Simulation summary

Task: estimate the DFT-r2SCAN result for TlAsF6 in R-3.
Answer: electrons per atom (filled shells, As 4p) 0.9, band centre from the valence band top (filled shells, As 4p) -5.65 eV, electrons per atom (filled shells, F 2p) 5.5 and band centre from the valence band top (filled shells, F 2p) -2.83 eV